crystal  method  valence offset (film less substrate) [eV]  conduction offset (film less substrate) [eV]
Pnma Sr2Sn(100) on P2/c InTaO4(010)  r²SCAN+rVV10 with HSE06 band edges  4.36  -0.47